First-principles data

* La3WO7 (P21/m): r2SCAN+U crystal density 7.24 g/cc, E_hull (compound itself excluded from the hull) 10 meV/atom